Calculated properties

## Li5Au5Ge2 (R-3m)
r²SCAN results
interband ε2 (3 eV): 9.8
interband ε2 (5 eV): 4.6

## NiRuAl2 (P4/mmm)
r²SCAN results
interband ε2 (3 eV): 9.3
interband ε2 (5 eV): 6.9

## TiPdZn6 (P4/mmm)
r²SCAN results
interband ε2 (3 eV): 14
interband ε2 (5 eV): 10

## B2 YSb
r2SCAN+rVV10 results
interband ε2 (0.5 eV): 59
interband ε2 (0.75 eV): 32
interband ε2 (1 eV): 14
interband ε2 (1.25 eV): 7.5
interband ε2 (1.5 eV): 5.5
interband ε2 (2 eV): 8.8

## V2Ru3Ir (P2/m)
r²SCAN results
interband ε2 (0.5 eV): 84
interband ε2 (0.75 eV): 65
interband ε2 (1 eV): 55
interband ε2 (1.25 eV): 58
interband ε2 (1.5 eV): 50
interband ε2 (2 eV): 51

## Y2Ni3PtIn2 (P3m1)
r²SCAN results
interband ε2 (0.5 eV): 85
interband ε2 (0.75 eV): 37
interband ε2 (1 eV): 25
interband ε2 (1.25 eV): 23
interband ε2 (1.5 eV): 20
interband ε2 (2 eV): 13

## VCrAl (P3m1)
r²SCAN results
interband ε2 (3 eV): 22
interband ε2 (5 eV): 9.0

## Y4CPS2 (P2/m)
r²SCAN results
interband ε2 (3 eV): 4.6
interband ε2 (5 eV): 7.0

## CoGa4Al (I4/mcm)
r²SCAN results
interband ε2 (0.5 eV): 49
interband ε2 (0.75 eV): 25
interband ε2 (1 eV): 29
interband ε2 (1.25 eV): 28
interband ε2 (1.5 eV): 35
interband ε2 (2 eV): 44

## TaNi2TeSe2 (P21/m)
r2SCAN+rVV10 results
interband ε2 (3 eV): 11
interband ε2 (5 eV): 5.6

## Sc4Ir3Al (P4/mmm)
r²SCAN results
interband ε2 (0.5 eV): 44
interband ε2 (0.75 eV): 42
interband ε2 (1 eV): 57
interband ε2 (1.25 eV): 40
interband ε2 (1.5 eV): 24
interband ε2 (2 eV): 12

## VNi6Ge (P4/mmm)
r²SCAN results
interband ε2 (3 eV): 15
interband ε2 (5 eV): 7.3